Au$_4$Mg$_3$Ta (P4/mmm), on the lattice of Mg3HfAu4; PBEsol; electronic DOS in a window of about ±0.2 eV centered on the Fermi energy: 0.451 states/eV per atom; modulus of rigidity (Hill average): 36.68 GPa; VRH-averaged elastic modulus E: 97.42 GPa; single-crystal elastic constant C11: 113.8 GPa; single-crystal elastic constant C12: 81.82 GPa; single-crystal elastic constant C13: 84.62 GPa
AlCo$_2$GaHf$_2$Ir$_2$ (P$\bar{4}$m2); PET-OMat-S (machine-learned potential); volume: 15 Å3/atom